First-principles data

1. Hf$_{7}$N (space group R-3, rhombohedral), (21-31) slab: r2SCAN work function Φ 4.4 eV